Calculated properties

MgC2 (001) surface [I4/mmm, No. 139], 11.2-Å-thick slab by SCAN => theoretical energy band gap 2.68 eV
MoSeTe [R3m], sheet, 3 layers by HSE06@PBE (remark: doubtful: the step to a band edge, which was taken from another method's bands, may not hold here) => theoretical energy band gap 0.78 eV